DFT results

We ran PBEsol on IrPt2PdSi4 in Pm ((010) plane strained biaxially by +2%) and found that its DOS near EF (about ±0.2 eV) is 0.225 states/eV per atom, its strain-induced change in total energy is 8.015 meV per atom and its direction-averaged in-plane stress σip (positive for tension) is 4.089 GPa.

When TiAlCu3 in R-3m (ordered, space group R-3m, 37% unlike pairs) is calculated with r2SCAN, the mass density is 6.683 g/cm³, the mean distance to the closest neighbouring atom is 2.466 Å, the lattice constant a is 4.226 Å and the lattice parameter c is 25.59 Å.

We ran mBJ on SrAl2ZrO6 in R32 and found that its electron effective mass m* is 1.54 m_e.

When RuAgCo in P3m1 is calculated with LDA, the DOS near EF (about ±0.2 eV) is 1.009 states/eV per atom, the spin polarization near EF is -29.66 % and the largest atomic spin magnetic moment is 1.692 μ_B.